Calculated properties

The (001) surface of ZrCd2 [I4/mmm] was studied in GGA-PBEsol, where its surface energy equals 0.94 J/m2.

The (01-12) surface of Fe3CoSi4 [P3] was studied in GGA-PBEsol, where its surface energy equals 2.55 J/m2.

The (001) surface of Cs3Au7 [P-1] was studied in r2SCAN+rVV10, where its surface energy equals 0.34 J/m2.

Within r²SCAN, the (001) surface of La14Ti12O45 [P1] is found to have a surface energy of 0.95 J/m2.

Within r2SCAN+D4, the (102) surface of (BF3)(SOF2)(CF4)2 [P1] is found to have a surface energy of 0.07 J/m2.

Within r²SCAN, the (321) surface of Sc3HfTc2Al2 [Pn-3m] is found to have a surface energy of 2.01 J/m2.

The (40-1) surface of Sn4Sb [C2/m] was studied in r²SCAN, where its surface energy equals 0.33 J/m2.

The (10-11) surface of MgSn6Ge7Te14 [R3] was studied in r2SCAN+rVV10, where its surface energy equals 0.40 J/m2.

Within r²SCAN, the (100) surface of cesium tungstate [C2/m] is found to have a surface energy of 0.17 J/m2.

Within r²SCAN, the (11-23) surface of TaMoNiBe3 [R3m] (no spin) is found to have a surface energy of 2.91 J/m2.

The (10-11) surface of TaBeSi [P6_3/mmc] was studied in r²SCAN, where its surface energy equals 1.65 J/m2.

Within r2SCAN+rVV10, the (012) surface of carbon diselenide [Cmce] is found to have a surface energy of 0.14 J/m2.